C<sub>8</sub>H<sub>5</sub>NiS<sub>3</sub>Se<sub>2</sub> (space group P2<sub>1</sub>) was studied in r2SCAN+rVV10 shifted to the HSE06 gap, where its linear absorption coefficient (direct transitions, 589 nm) equals 17 per μm.
Within r2SCAN+rVV10, Ba<sub>7</sub>SeS<sub>5</sub> (space group Cmcm) is found to have a net spin moment of 0.00 Bohr magnetons per atom.
Within r2SCAN with HSE06 band edges, a Mg-on-Ba antisite defect (Mg<sub>Ba</sub>) in Ba<sub>2</sub>Mg(BO<sub>3</sub>)<sub>2</sub> (space group R-3m) (Δμ at the growth limit of lowest defect ΔH<sub>f</sub>) is found to have a ΔH<sub>f</sub> (E<sub>F</sub> = E<sub>VBM</sub> + E<sub>g</sub>/2) of 1.95 eV.
Within r2SCAN+rVV10, RuVSe4 (space group P1) is found to have an average QTAIM charge of Ru of 0.37 e, an average QTAIM charge of V of 1.39 e and an average QTAIM charge of Se of -0.44 e.
Within HSE06+SOC, mobile holes (h⁺) in ordered ZnSe<sub>0.75</sub>S<sub>0.25</sub> (space group R3m) is found to have a maximum PF/τ at 300 K with a Seebeck coefficient of at least 100 μV/K in magnitude of 3.7 ×10¹⁰ W/(m K² s) and a maximum PF/τ at 600 K with a Seebeck coefficient of at least 100 μV/K in magnitude of 13 ×10¹⁰ W/(m K² s).
Within r2SCAN+rVV10 shifted to the HSE06 gap, LiPtCl<sub>4</sub> (space group C2/c) is found to have a linear absorption coefficient (direct transitions, 589 nm) of 4.3 per μm.
Mn<sub>3</sub>Ru (space group Immm) was studied in r2SCAN+SOC, where its orbital contribution to the Ru magnetic moment with spins oriented along the a axis equals 0.001 Bohr magnetons.
La on Ba's site in tetragonal BaTiO3 (space group P4mm) (in the growth that favours it most) was studied in r2SCAN with HSE06 band edges (remark: further charges may be stable; By its imaginary polar vibration the perfect crystal would distort at 0 K, and these numbers are for the undistorted form), where its ΔH<sub>f</sub> (E<sub>F</sub> = E<sub>VBM</sub> + E<sub>g</sub>/2) equals -1.51 eV.
The Mössbauer hyperfine parameters of 197Au in PdAuAl<sub>2</sub> (space group P4/mmm) was studied in DFT-r2SCAN, where its gold quadrupole splitting Δ equals -0.54 mm/s, its EFG tensor eigenvalue V<sub>zz</sub> for Au equals -5.09 ×10²¹ V/m² and its electric field gradient asymmetry η at the gold nucleus equals 0.00.
Within DFT-r2SCAN, Lu<sub>3</sub>Pt (space group Pnma) is found to have an EFG tensor eigenvalue V<sub>zz</sub> for Pt of 24.4 ×10²¹ V/m² and an electric field gradient asymmetry η at the platinum nucleus of 0.46.
Within DFT-r2SCAN, PaCo<sub>2</sub>Ir (space group P4/mmm) is found to have an Ir quadrupolar coupling constant C<sub>Q</sub> (absolute value) of 414 MHz and a highest zero-field quadrupole resonance frequency of the Ir nuclei of 207 MHz.
Within HSE06+SOC, mobile holes (h⁺) in glaserite-type K<sub>3</sub>LuV<sub>2</sub>O<sub>8</sub> is found to have a maximum power factor divided by relaxation time at 300 K of 24 ×10¹⁰ W/(m K² s), a maximum power factor divided by relaxation time at 600 K of 31 ×10¹⁰ W/(m K² s) and a maximum power factor divided by relaxation time at 900 K of 31 ×10¹⁰ W/(m K² s).
Zn2MoO4(TeO3) (space group P21) was studied in DFT-r2SCAN, where its RMS atomic displacement (Zn, a axis, 298 K) equals 0.092 angstrom, its Zn rms displacement from equilibrium along b, ⟨u_b²⟩^(1/2), at 298 K equals 0.106 angstrom, its √⟨u_c²⟩ of Zn at 298 K equals 0.099 angstrom, its RMS atomic displacement (Mo, a axis, 298 K) equals 0.089 angstrom, its Mo rms displacement from equilibrium along b, ⟨u_b²⟩^(1/2), at 298 K equals 0.103 angstrom and its √⟨u_c²⟩ of Mo at 298 K equals 0.087 angstrom.
Ba<sub>2</sub>HgBi<sub>2</sub> (space group Cmc2<sub>1</sub>) was studied in r2SCAN+rVV10, where its EFG tensor eigenvalue V<sub>zz</sub> for Hg equals -7.13 ×10²¹ V/m², its electric field gradient asymmetry η at the mercury nucleus equals 0.93, its Hg quadrupolar coupling constant C<sub>Q</sub> (absolute value) equals 66.8 MHz and its highest zero-field quadrupole resonance frequency of the Hg nuclei equals 37.9 MHz.
Within r2SCAN with HSE06 band edges, an O-on-N antisite defect (O<sub>N</sub>) in Zn<sub>4</sub>P<sub>6</sub>ON<sub>12</sub> (space group I-43m) (Δμ from equilibrium with the host's decomposition products) is found to have a ΔH<sub>f</sub> (E<sub>F</sub> = E<sub>VBM</sub> + E<sub>g</sub>/2) of 0.71 eV.
Within DFT-r2SCAN, Ba<sub>2</sub>Sr<sub>3</sub>Mg<sub>2</sub> (space group Cmmm) is found to have a DOS at E<sub>F</sub> of 0.69 per eV per atom.